Simulation summary

Compound & Space group & Theory & Result & measured \\
\hline
intermetallic Mg$_{2}$IrAl & No. 194 & r²SCAN & density ρ 6.39 g/cm3; energy relative to competing phases -27 meV/atom; cohesive energy of the solid 4.10 eV/atom; DOS at the Fermi level 0.58 per eV per atom & - \\
Cd2Si2AsP3 & C2 & r²SCAN & density ρ 4.26 g/cm3; energy relative to competing phases 3 meV/atom; cohesive energy of the solid 3.33 eV/atom & - \\
stannite Cu$_{2}$ZnSiTe$_{4}$ & No. 121 & r²SCAN & density ρ 5.71 g/cm3; energy relative to competing phases 12 meV/atom; cohesive energy of the solid 3.11 eV/atom & density 5.77 g/cm³ (stannite, 300 K, X-ray) \\
Zn$_{2}$OTe & No. 122 & r²SCAN & density ρ 6.16 g/cm3; energy relative to competing phases 190 meV/atom; cohesive energy of the solid 2.93 eV/atom & - \\
BaGe2P2 & P42mc & r²SCAN & density ρ 4.57 g/cm3; energy relative to competing phases -21 meV/atom; cohesive energy of the solid 3.94 eV/atom & density 4.6 g/cm³ (single crystal, measured density) \\
K$_{2}$As$_{2}$P & No. 69 & r²SCAN+rVV10 & density ρ 2.88 g/cm3; energy relative to competing phases 19 meV/atom; cohesive energy of the solid 2.82 eV/atom & - \\
gallium telluride (GaTe) & No. 160 & r²SCAN+D4 & density ρ 5.35 g/cm3; energy relative to competing phases -85 meV/atom & GaTe (monoclinic, C2/m): density 5.44 g/cm³ \\
Sc$_{4}$SbS$_{3}$ & No. 194 & r²SCAN & density ρ 4.26 g/cm3; energy relative to competing phases 38 meV/atom; cohesive energy of the solid 5.28 eV/atom; DOS at the Fermi level 0.55 per eV per atom & - \\
La2BeO4 & Pnma & r²SCAN & density ρ 5.46 g/cm3; energy relative to competing phases 17 meV/atom; cohesive energy of the solid 6.74 eV/atom & - \\
DyFeO3 & Pnma & r²SCAN+U & density ρ 7.87 g/cm3; energy relative to competing phases -18 meV/atom & density 7.816 g/cm³ (single crystal, X-ray density, X-ray diffraction) \\
silver mercury aluminum sulfide (AgHg$_{2}$AlS$_{4}$) & No. 82 & r²SCAN & density ρ 5.86 g/cm3; energy relative to competing phases 27 meV/atom; cohesive energy of the solid 2.95 eV/atom & - \\
gallium telluride (Ga$_{2}$Te$_{3}$) & No. 9 & r²SCAN+rVV10 & density ρ 5.56 g/cm3; energy relative to competing phases -4 meV/atom; cohesive energy of the solid 3.10 eV/atom & Ga2Te3 (F-43m): cohesive energy 3.04 eV per atom (heats of formation); Ga2Te3 (α, F-43m): density 5.57 g/cm³ (300 K) \\